compound	space group	system	functional	computed band gap [eV]
Mg2Nb2Ti	I4/mmm	on the lattice of Mg2Hf2Ti	DFT (PBEsol)	0.00